DFT results

We ran LAK on r2SCAN geometries on zinc-blende SiC (3C, F-43m) with 6.25% Ti substitution on the Si sublattice (3.0×10²¹ dopants/cm³) (periodic dopants in charge state q = 0, undoped lattice parameters from r2SCAN, w/o SOC) (remark: not checked against measurements) and found that its mean energy of the second-lowest Ti d level in the conduction band above the valence band edge is 4.68 eV, its bottom of the second-lowest Ti d level in the conduction band above the valence band edge is 4.43 eV, its top of the second-lowest Ti d-derived conduction-band level, measured from the valence band maximum is 4.99 eV, its fractional occupation of the second-lowest Ti d level in the CB is 0.0 % and its Ti site projection of the second Ti d-derived level from the bottom of those in the conduction band is 48 %.